Calculations on beta-molybdenum disilicide(0001) surface (13.1 Å film) with DFT (LDA) yield a surface energy of 2.35 J/m2.
Calculations on TaNbC2 (C2) with DFT (PBE) yield a formation energy of -0.14 eV/atom.